Computed values

r2SCAN+rVV10 run on La(001)/YF3(010) (β-YF3 type) finished: separation between the metal and substrate slabs = 1.95 Å
r2SCAN+rVV10 run on Ag(001)/Nb2O5(111) (B-type pentoxide type) finished: separation between the metal and substrate slabs = 1.97 Å
r2SCAN+rVV10 run on Cr(110)/ZnTiO3(10−14) (ilmenite type) finished: separation between the metal and substrate slabs = 1.31 Å
r2SCAN+rVV10 run on NiAl(110)/TiO2-ended SrTiO3(001) (cubic perovskite type) finished: separation between the metal and substrate slabs = 2.05 Å
r2SCAN+rVV10 run on Fe(110)/HfO2(111) (baddeleyite structure) finished: separation between the metal and substrate slabs = 1.38 Å
r2SCAN+rVV10 run on Pt(001)/BiOCl(001) (matlockite type) finished: separation between the metal and substrate slabs = 2.55 Å
r2SCAN+rVV10 run on Co(0001)/MgF2(100) (rutile type) finished: separation between the metal and substrate slabs = 2.20 Å
r2SCAN+rVV10 run on CuPd(110) on HfO2(111) (baddeleyite structure) finished: separation between the metal and substrate slabs = 1.71 Å